tetragonal Ti-Ir-Al compound TiIrAl₅ (#123), neutral missing Al atom (12-fold site), 28-atom cell, μ_i = μ_i(pure element)
functional: r2SCAN
ΔE_f: 1.74 eV

monoclinic barium lanthanum fluoride (BaLaF₅) (#15), neutral missing F atom (3-fold site), 28-atom cell, μ_i = μ_i(pure element)
functional: SevenNet-l3i5 (machine-learned potential)
ΔE_f: 5.41 eV

vacancy-ordered double perovskite Cs₂TeBr₆, neutral missing Br atom, 36-atom cell, μ_i = μ_i(pure element)
functional: SevenNet-0 (machine-learned potential)
ΔE_f: 0.75 eV

hexagonal Y-Ag-Al compound YAgAl (#187), neutral missing Y atom (site 1 of 2), 36-atom cell, μ_i = μ_i(pure element)
functional: r2SCAN
remark: doubtful: a label or description may not fit the structure that was computed
ΔE_f: 3.05 eV

Tl2ZnSiTe4 (I-42m), neutral Te vacancy, 32-atom cell, from the pure elements
functional: HSE06
remark: doubtful: it includes the strain energy of another functional's geometry
ΔE_f: 1.73 eV

cubic Zr-Ta-V compound ZrTaV₄ (#216), neutral missing vanadium atom, 24-atom cell, μ_i = μ_i(pure element)
functional: PET-OMat-S (machine-learned potential)
ΔE_f: 2.29 eV

cubic nickel thallium osmium oxide (NiTl₂OsO₆) (#225), neutral missing O atom, 40-atom cell, μ_i = μ_i(pure element)
functional: SOGGA
remark: not the ground state; doubtful: it includes the strain energy of another functional's geometry
ΔE_f: 1.66 eV

Sb₂Te₅, neutral missing Te atom (3-fold site) in a sheet, 35-atom supercell, Sb-rich conditions
functional: SOGGA
remark: doubtful: it includes the strain energy of another functional's geometry
ΔE_f: 0.88 eV